With PBEsol (partly with r²SCAN force constants) + T-matrix and Boltzmann transport, we obtain for Ce at the In position in ZnInGaO4 [R3m] (ordered model, q = +1, n_def = 1×10²⁰ cm⁻³, without phonon-carrier scattering) (remark: the same calculation in r2SCAN missed its lab check on dopants that give free carriers; the real, disordered material conducts heat much less well) a mean rate of pure mass-difference scattering of phonons by defects at 0.5 THz of 0.00086 ns⁻¹, a mean rate of pure mass-difference scattering of phonons by defects at 1 THz of 0.015 ns⁻¹, a mean rate of pure mass-difference scattering of phonons by defects at 1.5 THz of 0.087 ns⁻¹, a mean rate of pure mass-difference scattering of phonons by defects at 2 THz of 0.41 ns⁻¹, a mean rate of pure mass-difference scattering of phonons by defects at 3 THz of 3.7 ns⁻¹ and a mean rate of pure mass-difference scattering of phonons by defects at 4 THz of 5.6 ns⁻¹.